First-principles data

At the RPBE//rev-vdW-DF2 level, the reaction Ir(cyclo[C(CH2)CHCHCHCH])(chd)* → Ir(chd)* + cyclo[C(CH2)CHCHCHCH]* on Ir(111) (chd: 1,3-cyclohexadiene) shows a barrier height from the adsorbed reactant to the transition state of 0.28 eV. At the r2SCAN+rVV10//rev-vdW-DF2 level, the surface reaction AlH2(N(CH3)2)(ads) → AlH2(ads) + N(CH3)2(ads) on Mo(110) (remark: the same calculation in rev-vdW-DF2 missed its lab check) shows a barrier height from the adsorbed reactant to the transition state of 0.53 eV and an E_a,app (from the gas-phase reactant) of -3.05 eV. At the rev-vdW-DF2 level, the step Al(CH3CH(CH2)CH3)* → Al* + CH3CH(CH2)CH3* on the (111) face of Al3Sc, Al/Sc-terminated (remark: this method missed its lab check) shows a barrier height from the adsorbed reactant to the transition state of 1.19 eV. According to rev-vdW-DF2, the surface reaction WBr(ads) → W(ads) + Br(ads) on Si-terminated t-WSi2(112), t = tetragonal (remark: this method missed its lab check) has a barrier height from the adsorbed reactant to the transition state of 1.19 eV.